{"compound": "Zr3Ir2PtZn3", "space_group": "P-62m", "method": "r2SCAN meta-GGA", "wavelength at the reflectance minimum [nm]": 630, "R at the reflectance dip [%]": 46}
{"compound": "Pu3BiH3", "space_group": "Pm-3n", "method": "r2SCAN meta-GGA", "wavelength at the reflectance minimum [nm]": 520, "R at the reflectance dip [%]": 28}